Simulation summary

r²SCAN+rVV10 predicts that I4/mcm Ir3Si(101) on C2/c LiTa3O8(010) has a shortest interatomic distance across the interface of 1.75 angstrom and an interface dipole of -0.13 eV.

r²SCAN+rVV10 with HSE06 band edges gives Ga2AsP(001) [zincblende (100)] deposited on Bi2O3(10-1) a barrier height for holes going from the film to the substrate of 1.86 eV.

r²SCAN+rVV10 with HSE06 band edges gives single-layer InSe supported on In(001) (remark: this method failed a lab check: a barrier's change between two contacts, against spectra) a Φ_Bn of 0.125 eV and a Φ_Bp of 2.287 eV.

r²SCAN+rVV10 with HSE06 band edges gives GaBO3(10-11) deposited on ZnF2(100) a barrier height for holes going from the film to the substrate of 0.59 eV and a barrier height for electrons going from the substrate to the film of 0.75 eV.

r²SCAN gives Ni2P on β-Ga2O3(001) an interfacial energy σ of 1.46 J/m².

r²SCAN predicts that Rh2Ge on SiGe(001) has an interfacial energy σ of -0.14 J/m².

a dielectric-dependent hybrid + SOC predicts that the interface of β-AlGaO3 with β-Al0.75In0.5Ga0.75O3 grown on β-Ga2O3(001) has a barrier height for electrons going from the first layer to the second layer of -0.813 eV, a calculated energy gap of the first layer of 6.044 eV and a calculated energy gap of the second layer of 4.990 eV.

r²SCAN with HSE06 band edges gives the crystalline Ti3Re/a-Al2O3 interface, with 7 interfacial O atoms per nm² (remark: a learned potential made the glass; doubtful) a Φ_Bp of 4.686 eV.

r²SCAN+rVV10 gives Ti-terminated TiB2(0001) with a Sn(100) overlayer an ideal work of separation of 3.54 J/m², a work of adhesion W_ad (at most 2γ_metal) of 1.19 J/m², an equilibrium contact angle of 0 degrees and a vertical distance across the interface of 2.31 angstrom.

r²SCAN gives the crystalline TiZrC2/a-HfSiO4 interface, with 7 interfacial O atoms per nm² (remark: a learned potential made the glass; this method failed its lab check) an EWF of 4.230 eV.

r²SCAN gives the a-Al0.6Zn0.4O1.3/4H-SiC interface (remark: a learned potential made the glass) a dielectric film density of 3.602 g/cm3 and an insulator ε_∞ of 2.885.

r²SCAN+rVV10 with HSE06 band edges gives Cr3C(010)/AlGaAs2(100) [zincblende (110)] (remark: this method failed a lab check: a barrier's change between two metals on one substrate) a Φ_Bn of 0.76 eV and a Φ_Bp of 0.99 eV.

r²SCAN gives In substituting for Si at the TiSi(001)/Si(111) interface (incorporated dose: 0.49x10^14 at/cm2) (remark: a nearly equal site gives another shift; an idealized interface; this method failed its lab check) a ΔSBH for electrons (doped − undoped) of 0.09 eV.

r²SCAN+rVV10 with HSE06 band edges gives CdSiAs2(110) deposited on CuBr(110) (remark: this method missed its lab check) a barrier height for holes going from the film to the substrate of 0.41 eV and a barrier height for electrons going from the substrate to the film of -0.33 eV.

r²SCAN+rVV10 gives P4/mmm FePt(001) on Fd-3m ZnCr2O4(100) a shortest interatomic distance across the interface of 1.89 angstrom and an interface dipole of -0.93 eV.

r²SCAN+rVV10 with HSE06 band edges predicts that CdCN2(01-12) deposited on B6O(01-12) has a barrier height for holes going from the film to the substrate of -1.68 eV and a barrier height for electrons going from the substrate to the film of -0.89 eV.

r²SCAN+rVV10 predicts that SiO2(100) [P4_12_12] with an AuSn4(010) overlayer has a shortest interatomic distance across the interface of 2.02 angstrom.

r²SCAN+rVV10 with dielectric-dependent hybrid r²SCAN band edges predicts that AgInS2(110) deposited on AgAlSe2(110), coincidence cell 2 (remark: not checked against measurements) has a barrier height for holes going from the film to the substrate of 0.02 eV and a barrier height for electrons going from the substrate to the film of -1.01 eV.

r²SCAN+rVV10 gives P42/mnm MoO2(101) on P-3m1 CaI2(0001) a shortest interatomic distance across the interface of 3.07 angstrom and an interface dipole of 0.60 eV.

HSE06 + SOC gives the interface of AlP with GaP grown on GaP(110) a barrier height for electrons going from the first layer to the second layer of 0.610 eV, a barrier height for holes going from the first layer to the second layer of -0.584 eV, a calculated energy gap of the first layer of 2.193 eV and a calculated energy gap of the second layer of 2.218 eV. Experiment gives the interface of AlP with GaP (zincblende) a valence band offset of 0.55 eV (GaP's edge is the higher).

r²SCAN+rVV10 gives single-layer SnSe2 supported on HfN(100) (remark: the sheet didn't stay whole) an unrelaxed W_sep of 2.939 J/m², an out-of-plane spacing between the 2D layer and the electrode of 2.573 angstrom, a contact work function of 2.280 eV and an E_vac(with sheet) − E_vac(without sheet) of 2.770 eV.

r²SCAN+rVV10 predicts that cubic HfO2(111) with an Y3TaO7(110) overlayer has an ideal work of separation of 2.99 J/m², a shortest interatomic distance across the interface of 2.05 angstrom and an interface dipole of -0.36 eV.

r²SCAN+rVV10 predicts that ScAlN2(010) [wurtzite (10-10)] with a RbYS2(10-11) overlayer has an ideal work of separation of 0.99 J/m², a shortest interatomic distance across the interface of 2.20 angstrom and an interface dipole of -0.27 eV.

r²SCAN+rVV10 gives Si-terminated Mo3Si(110) with a Ni(111) overlayer a vertical distance across the interface of 1.68 angstrom.

r²SCAN+rVV10 gives CsAgO(110) with an AlGaAs2(112) [zincblende (110)] overlayer an ideal work of separation of 0.30 J/m², a shortest interatomic distance across the interface of 3.01 angstrom and an interface dipole of 1.54 eV.

r²SCAN+rVV10 with HSE06 band edges gives AlGaAs2(112) [zincblende (110)] deposited on BiFeO3(11-20) a barrier height for holes going from the film to the substrate of 2.08 eV and a barrier height for electrons going from the substrate to the film of 0.45 eV.

r²SCAN+rVV10 gives TaN(10-11) [P-6m2] with a Ti5Se4(110) overlayer an ideal work of separation of 2.41 J/m², a shortest interatomic distance across the interface of 2.24 angstrom and a CPD of -0.80 eV.

r²SCAN+rVV10 with HSE06 band edges gives SrBi2Ta2O9(100) deposited on Sr3Ti2O7(001) a barrier height for holes going from the film to the substrate of -0.61 eV and a barrier height for electrons going from the substrate to the film of -0.33 eV.

r²SCAN+rVV10 gives P63/mmc Tc(10-10) on C2/c LiTa3O8(010) a shortest interatomic distance across the interface of 2.01 angstrom and an interface dipole of -0.67 eV.

r²SCAN+rVV10 predicts that Ir2Si(010) with a Bi(01-12) overlayer has an ideal work of separation of 1.99 J/m², a shortest interatomic distance across the interface of 2.71 angstrom and a CPD of -1.44 eV.

r²SCAN with HSE06 band edges predicts that AuGa2 on 4H-SiC(0001) (remark: this method failed its lab check) has a Φ_Bn of 1.37 eV and a Φ_Bp of 1.76 eV.

r²SCAN gives PtSi on Si(110), with segregated H an interfacial energy σ of 0.78 J/m².